Calculations on LuIrSi3 (space group I4mm) with r²SCAN yield a V/N of 16.7 Å^3/atom.
Calculations on CsRb2NbSe3Te (space group Cm) (+1% [010] uniaxial strain) with AM05 yield a strain energy Es of 0.121 meV atom⁻¹ and a stress along the uniaxial loading direction (positive for tension) of 0.116 GPa.
With SevenNet-l3i5 (machine-learned potential), we obtain for Gd2ScInO (space group P4/mmm) (remark: not the ground state; without LO-TO splitting) an ω_max(Γ) of 293 cm-1.
Calculations on ordered Ta1.5Nb0.5HfC3 (space group P3m1) with GGA-PBEsol yield an electronic density of states near the Fermi level (within about 0.4 eV) of 0.291 states/eV per atom, a Hill-averaged shear modulus GH of 225.8 GPa, an E_VRH of 544.4 GPa, a second-order elastic constant C11 of 597.4 GPa, a second-order elastic constant C12 of 143.9 GPa and a second-order elastic constant C13 of 182.7 GPa.